Computed values

LAK on r2SCAN geometries run on amorphous In-Ga oxide (In:Ga = 1:1), Ga atom (bonded to 5 O; 3.96 Å from the defect) at interstitial H (charge -1; as H on metal; nearest metals Ga at 1.7 Å, In at 2.0 Å, In at 2.7 Å, Ga at 3.0 Å and In at 3.6 Å) (remark: such values missed their lab check; a learned potential made the glass; usually not the lowest form at this charge) finished: quadrupole coupling C_Q of ⁷¹Ga = 19.5 MHz
GGA-PBEsol run on wurtzite-type Ga0.75Sc0.25N with gadolinium substituted on 4.17% of the cation sites, zero stress, one Ga34Sc12Gd2N48 special quasirandom structure (SQS), single-domain (remark: the same calculation in r2SCAN+rVV10 missed its lab check) finished: piezoelectric constant d33 = 11.6 pm/V, piezoelectric constant d31 = -4.6 pm/V, piezoelectric constant d15 = -3.9 pm/V, piezoelectric constant d33,f of a clamped film (along c) = 7.06 pm/V
r²SCAN run on amorphous InGaZnO4 of low density (4.75 g/cm³), Zn atom (bonded to 4 O; 3.72 Å from the defect) at an O vacancy holding two H (charge 0; as two H on metals; the missing O was bonded to 2 In and 1 Zn; nearest metals In at 2.1 Å, In at 2.5 Å, Zn at 2.5 Å, Zn at 2.6 Å and Zn at 3.7 Å) (remark: such values missed their lab check; a learned potential made the glass) finished: quadrupole coupling C_Q of ⁶⁷Zn = -16.4 MHz, field-gradient asymmetry η = 0.21
r²SCAN run on Ru2Al3 (I4/mmm), Mg on Al's site, the 2a Al site finished: relaxation volume (245-site supercell) = 3.5 Å³, distance from the defect atom to the nearest Ru atom = 2.69 Å, Bader charge of the Mg defect atom = 1.61 e
LAK on r2SCAN geometries run on amorphous phase of In-Ga-Zn-O with 2:1:1 cation stoichiometry, O atom (bonded to 2 In and 2 Ga; to 1 In and 2 Ga without the defect; 3.02 Å from the defect) at an O vacancy holding one H (charge -1; as H on metal; the missing O was bonded to 1 In, 1 Ga and 2 Zn; nearest metals In at 1.8 Å, Zn at 2.0 Å, Zn at 2.3 Å, Ga at 2.7 Å and Ga at 3.5 Å) (remark: such values missed their lab check; a learned potential made the glass; it may ionize in a larger cell; metals trap two of the electrons, and in HSE06 such forms are almost never as stable as charge +1) finished: quadrupole coupling C_Q of ¹⁷O = 3.27 MHz
transition-state theory on rev-vdW-DF2//r2SCAN+rVV10 run on clean Ru(0001) surface, tricarbonyl(trimethylenemethane)ruthenium adsorbed on a full inhibitor layer of benzotriazole (bound by benzotriazole → C6H5N3*; 1.9 per nm²), less one molecule per cell,, 1.57 nm² surface unit cell, gas-phase pressure of 10 Pa (remark: not checked against measurements; with estimated vibrations) finished: log10 of the equilibrium fractional coverage by the intact molecule, ignoring reactions (250 °C) = 0.0
r2SCAN-D4//ωB97X-D3(BJ) run on the gas-phase dissociative ionization e⁻ + MoO(Me-amd) → MoO + Me-amd⁺ (rearranged) + 2 e⁻, Me-amd: N,N'-dimethylacetamidinato (remark: not checked against measurements) finished: thermochemical threshold energy at 0 K = 12.65 eV
r2SCAN+rVV10 run on tetragonal (P42/nmc) Hf0.5Zr0.5O2 with Ce on 12.5% of the cation sites, clamped to the polar phase's (111) plane at +2% biaxial strain, in its own lowest orientation, one quasi-random Hf14Zr14Ce4O64 cell (remark: the tetragonal cell is distorted, and is tetragonal only on average) finished: mean Bader charge of Ce = 2.41 e, mean Bader charge of Hf = 2.73 e, mean Bader charge of Zr = 2.70 e, mean Bader charge of O = -1.34 e